Calculated properties

* cubic CaLa2O4 (calcium lanthanum oxide) (Fd-3m, cubic): HSE06 hybrid DFT E_f -3.3 eV atom⁻¹
* monoclinic Ag7AuIn2Sb (silver gold indium antimonide) (Cm, monoclinic): r2SCAN meta-GGA E_f 0.0 eV atom⁻¹
* trigonal Hf-Ta-Fe compound HfTaFe4 (P-3m1, trigonal): GGA-PBEsol (remark: doubtful) E_f -0.3 eV atom⁻¹
* orthorhombic Co-Ag-Cu compound Co3AgCu3 (Imm2, orthorhombic): PET-OMat-S (machine-learned potential) E_f 0.2 eV atom⁻¹
* Ba2SrTi3O9 (Cm): DFT-LDA (remark: doubtful: it includes the strain energy of another functional's geometry) E_f -3.5 eV atom⁻¹
* orthorhombic Ni-Cu-Al compound Ni6Cu5Al (Immm, orthorhombic): r2SCAN meta-GGA E_f -0.1 eV atom⁻¹
* tetragonal RuSi (ruthenium monosilicide) (P4/nmm, tetragonal): TM E_f -0.6 eV atom⁻¹; vs experimental value: RuSi (phase not stated): formation enthalpy = -84.098 kJ/mol
* HfGeSe (P4/nmm): r2SCAN meta-GGA E_f -1.0 eV atom⁻¹